DFT results

La2PtNiZn4 in Amm2 was studied in DFT-HSE06, where its density of states within about 0.4 eV of the Fermi level equals 0.362 states/eV per atom.

Within DFT-PBEsol, a sheet of Pd5BiSe2 is found to have a work function of 4.66 eV.

Within DFT-HSE06, a neutral Ca vacancy in CaMgP in I4/mmm (30-atom cell, from the pure elements) (remark: doubtful: it includes the strain energy of another functional's geometry) is found to have a formation energy of 2.73 eV.

Within SCAN, a neutral Ar interstitial in SrPtPoO6 in P312 (27-atom cell, from the pure elements) (remark: doubtful: it includes the strain energy of another functional's geometry) is found to have a formation energy of 2.46 eV.

Within DFT-r2SCAN, a Pt4Pd5Zn(1 1 0) slab in No. 47 (d_slab = 6.7 Å) is found to have a surface energy of 1.60 J/m2.

Within DFT-HSE06, V substituting for Hf (site 1 of 3) in Hf3SnO8 in P2 (1 in 6) (remark: doubtful) is found to have a computed widest gap near the Fermi level of 2.958 eV.

Within DFT-PBEsol, the neutral phosphorus vacancy (V_P) (site 5 of 5) in Ga8P5As3 in No. 1 (32-atom simulation cell, with respect to the elemental phases) is found to have a formation energy of 3.25 eV.

Within DFT-HSE06, Ge substituting for Mn (5-fold site) in Mn3N2 in P4/mmm (1 in 24) is found to have a net spin moment of the cell of 3.741 μB and a largest spin moment on one atom of 4.034 μB.

Within PBEsol+DMFT, a WRu2(0 0 1) slab in No. 141 (d_slab = 17.6 Å) is found to have a largest lasting moment of a d shell in the paramagnet of 0.122 μB, a largest instantaneous moment of a d shell of 1.566 μB and a mass enhancement of the quasiparticles of 1.144.

The neutral yttrium vacancy (V_Y) (13-fold site) in Y9Al3N2 in No. 164 (28-atom simulation cell) was studied in vdW-DF3-opt1, where its density of states within about 0.4 eV of the Fermi level equals 0.681 states/eV per atom.

A neutral Te-on-Ge antisite in SnGe3Te4 in R3m (32-atom cell, from the pure elements) was studied in r2SCAN+rVV10+SOC (remark: doubtful: it includes the strain energy of another functional's geometry), where its formation energy equals 0.73 eV.

Niobium substituting for titanium (Nb_Ti) (next to 8 Rh and 4 Ti) in Ti3Rh2Au in No. 123 (on 1 of 12 sublattice sites) was studied in DFT-r2SCAN (remark: doubtful), where its net spin moment of the cell equals 5.457 μB.

Lithium substituting for gallium (Li_Ga) (site 1 of 2) in monoclinic gallium(III) sulfide (on 1 of 24 sublattice sites) was studied in PET-OMat-S (machine-learned potential), where its substitution energy equals 0.85 eV.

Within MACE-MPA-0 (machine-learned potential), a zircon-type LuCrO4(1 1 0) slab (d_slab = 4.9 Å) is found to have a surface energy of 0.78 J/m2.

Within DFT-HSE06, cesium calcium iodide (CsCaI3) in No. 167 is found to have a lattice constant a of 8.791 Å and a lattice constant c of 21.08 Å.

Fe substituting for Mn in Hf2MnRh in P4/mmm (1 in 8) was studied in DFT-PBEsol, where its substitution energy equals -0.07 eV.